Simulation summary

Within r²SCAN ΔSCF on r²SCAN+rVV10 geometries, a surface O atom (bonded to H and Si, and to Hf of the adsorbate; 3.3 Å below the adsorbate-free surface's top heavy atom) beside intact adsorbed HfBr4 on SiO₂(101) (α-cristobalite, OSiMe3: 2.4 nm⁻², OH: 2.4 nm⁻²) (surface coverage 0.61 nm⁻²) (remark: its lab check passed, but had no case like this; one of several forms of this termination) is found to have an EB(O 1s) (adsorbate-free surface E_vac = 0, calibrated to one experimental line) of 538.81 eV, an O 1s core-level shift with respect to the substrate line of 1.54 eV, an initial-state contribution to the O 1s core-level shift relative to the substrate peak of 1.73 eV and a final-state (screening) contribution to the O 1s binding energy shift from the substrate line of -0.19 eV.